r²SCAN run on AgCu2AlSe4 (I-42m) finished: real part of the dielectric constant at a wavelength of 633 nm = 0.20, dielectric loss factor ε″ at 633 nm wavelength = 0.76
r²SCAN run on Sc2HfAs2 (P4/mbm) finished: K0 = 105 GPa
r²SCAN run on intermetallic PdPt₆Sn (P4/mmm) finished: Pd 4d partial density of states at the Fermi level per eV per Pd atom = 0.90, Pt 5d partial density of states at the Fermi level per eV per Pt atom = 1.09, Sn 5s partial density of states at the Fermi level per eV per Sn atom = 0.12, Sn 5p partial density of states at the Fermi level per eV per Sn atom = 0.11
r²SCAN+rVV10 run on C10H8F3NO3S (P21) finished: energy offset between the first and second valence bands = 0.00 eV
r²SCAN run on intermetallic SrAu₂Al₃ (C2/m) finished: plasma frequency ωp = 4.36 eV, root-mean-square Fermi velocity = 6.27 ×10⁵ m/s, figure of merit ρ0λ = 17.8 ×10⁻¹⁶ Ω m², minimum plasma energy ħω_p = 3.31 eV, largest intraband plasma frequency = 5.66 eV, electrical resistivity times electron mean free path (ρ·λ) for transport along the best axis = 11.4 ×10⁻¹⁶ Ω m²
r²SCAN+rVV10 run on C₇H₃NO₄Zn (Pna2₁) finished: Zn 3d electron count per atom (filled states) = 10, DOS-weighted average of E − E_VBM over occupied Zn 3d states = -4.10 eV, C 2p electron count per atom (filled states) = 2.5, DOS-weighted average of E − E_VBM over occupied C 2p states = -5.27 eV, O 2p electron count per atom (filled states) = 4.8, DOS-weighted average of E − E_VBM over occupied O 2p states = -3.17 eV
r²SCAN run on La₄CNF₂ (P2/m) finished: spectral extent of optical hyperbolicity = 0.11 eV, mean interband ε″ (800–2500 nm) = 17
r²SCAN run on cesium potassium mercury fluoride CsK₂HgF₆ (P2₁/c) finished: F 2p electron count per atom (filled states) = 5.7, DOS-weighted average of E − E_VBM over occupied F 2p states = -2.07 eV